Computed values

Q: What does PBEsol give for ScHf2Fe9 (space group R-3m, #166) (+3% biaxial strain in the (0001) plane)?
A: The density of states within about 0.4 eV of the Fermi level is 1.023 states/eV per atom, the spin polarisation near the Fermi level is -5.53 %, the largest spin moment on one atom is 2.011 μB and the mean in-plane stress, positive in tension is 7.564 GPa.

Q: What does optB88-vdW give for Ir2AgCu3Al2 (space group R3m, #160) (-1% biaxial strain in the (0001) plane)?
A: The density of states within about 0.2 eV of the Fermi level is 0.432 states/eV per atom.

Q: What does SevenNet-0 (machine-learned potential) give for IrAu5 (space group Cmmm, #65)?
A: The formation energy is 0.2 eV/atom.

Q: What does LDA give for Fe5Ge (space group P4/mmm)?
A: The density of states within about 0.2 eV of the Fermi level is 0.850 states/eV per atom, the spin polarisation near the Fermi level is -40.25 % and the largest spin moment on one atom is 2.498 μB.

Q: What does PBEsol give for CaReF6 (space group R-3m, #166)?
A: The lowest optical phonon at the zone centre (negative if imaginary) is -65.70 cm⁻¹.

Task: estimate the r²SCAN result for Pb5Mg2Se2Te5 (space group R3m) (+1% biaxial strain in the (0001) plane).
Answer: calculated band gap 0.8 eV

Q: What does r²SCAN give for defect chalcopyrite cadmium aluminum selenide (space group I-4, #82) (-0.8% biaxial strain in the (001) plane)?
A: The strain normal to the (001) plane is 0.938 %.

Q: What does r2SCAN+D3(BJ) give for SbTeSe4 (space group C2/c, #15) (+0.75% biaxial strain in the (001) plane)?
A: The density of states within about 0.4 eV of the Fermi level is 0.360 states/eV per atom, the energy relative to the unstrained cell is 0.861 meV/atom and the mean in-plane stress, positive in tension is 0.670 GPa.

Q: What does PBEsol give for PtRuNiSi3 (space group Pm, #6)?
A: The volume is 13 Å³/atom.

Task: estimate the r²SCAN result for FeRh2Pt3 (space group Cm, #8) (on the lattice of FeCo2Pt3) (remark: doubtful).
Answer: calculated band gap 0.0 eV

Task: estimate the HSE06 result for YBiO2Se (space group Cmcm, #63) (+2.4% biaxial strain in the (100) plane, other dimensions held).
Answer: calculated smallest direct gap 2.570 eV, hole mass (harmonic mean over directions) 0.569 m_e, energy relative to the unstrained cell 11.90 meV/atom and mean in-plane stress, positive in tension 4.227 GPa

Task: estimate the PET-OMat-S (machine-learned potential) result for VNbO4 (space group P21/m, #11).
Answer: lowest optical phonon at the zone centre (negative if imaginary) 37.48 cm⁻¹

Q: What does PET-OMAD-S (machine-learned potential) give for hexagonal lanthanum oxide (+3.6% shear strain between [0001] and [1-100]) (remark: doubtful: it relaxed to a cell whose proportions differ from the given one's by over 8%)?
A: The energy relative to the unstrained cell is 4.504 meV/atom and the shear stress is 2.451 GPa.

Q: What does HSE06 give for PtCu5Al4 (space group P3m1) (remark: doubtful)?
A: The density of states within about 0.2 eV of the Fermi level is 0.342 states/eV per atom.

Q: What does PET-OMAD-S (machine-learned potential) give for lead metastannate (space group R-3, #148) (at 6 GPa)?
A: The enthalpy relative to the Fd-3m structure is -100.4 meV/atom.

Q: What does HISS give for Li4IrO4 (space group I4/m) (remark: not the ground state; doubtful)?
A: The hole mass (harmonic mean over directions) is 0.879 m_e.